DFT results

Compound, Space group, Method, "E_mix (ref. ScAuSn and ScAuGe, both F-43m) [meV per atom]"
Sc2Au2SnGe, P-4m2, DFT-LDA, 13.60